r2SCAN predicts that Hf2V4Ga3N3 (space group C2/c, No. 15) has a principal component of the electric field gradient at the hafnium site of 2.19 ×10²¹ V/m², an asymmetry parameter η of the Hf EFG tensor of 0.34, an unsigned quadrupole coupling constant (QCC) of Hf of 178 MHz and a highest pure quadrupole resonance frequency of hafnium of 37.8 MHz.

r2SCAN gives MgMnNi4 (space group F-43m) (remark: metallic, and in good metals electrons carry most of the heat) a K/G of 1.95, a longitudinal wave speed cL of 6.02 km/s, a transverse sound velocity of 3.32 km/s, a mean sound velocity vm of 3.70 km/s, a TD of 476 K and a κph,min of 1.3 W/m-K.